{"compound": "fcc palladium(111)/thortveitite-type lutetium pyrosilicate (010), fit 3", "method": "r2SCAN+rVV10", "remark": "this method failed a lab check: work of separation", "W_sep [J/m2]": 1.28}
{"compound": "rock-salt magnesium oxide (100)/rocksaline MgMoN2(10-10) heterointerface, fit 4", "method": "r2SCAN+rVV10 with HSE06 band edges", "valence-band offset (film minus the substrate) [eV]": -4.47, "conduction-band offset (film minus the substrate) [eV]": 0.940}
{"compound": "palladium/Ga2AsSb(001)", "method": "r²SCAN", "γ_int [J/m2]": -2.20}
{"compound": "PtTeS on MoTe2", "method": "r2SCAN+rVV10 with HSE06 band edges", "remark": "unreliable, as it has next to no gap; this method failed a lab check: barrier for holes", "valence-band offset (bottom layer minus the top layer) [eV]": 1.02}